Computed values

We ran PBEsol on a neutral missing Ge atom in MgGeTi2O6 (space group R3) (40-atom supercell, referenced to the pure elements) and found that its formation enthalpy is -0.5 eV.